hydroxylated wurtzite ZnO(0001) surface with 5.6 OH per nm² in bridge sites, surface Zn atom (bonded to 4 O; 1.4 Å below the adsorbate-free surface's top heavy atom) beside the adsorbed product of the step O-ZnEt* + OH → O-Zn(OH)* + Et (earlier: ZnEt2 binds at O-H and loses Et as C2H6), surface coverage 0.92 nm⁻² by r²SCAN ΔSCF on r²SCAN+rVV10 geometries (remark: its lab check passed, but had no case like this; the slab has an unscreened polarization field; the slab's own field lowers the top's lines by roughly 0.2 eV against the substrate's; the product may have lower forms) → Zn 2p3/2 core-level shift with respect to the substrate line 0.68 eV, initial-state component of the Zn 2p3/2 binding energy shift with respect to the substrate line 0.52 eV
bare Ta(110) slab, Zn atom (in C2H5Zn; bonded to C, and to 3 Ta of the surface) of reacted ZnEt2 (split into C2H5Zn (on Ta) and C2H5 (on Ta)), surface coverage 0.81 nm⁻² by RPBE ΔSCF on r²SCAN+rVV10 geometries (remark: not checked against measurements; other products may be lower) → work-function-corrected Zn 2p3/2 core-level shift relative to Zn bonded to 2 C in gaseous ZnEt2 (adsorbate-free surface Φ added) -2.48 eV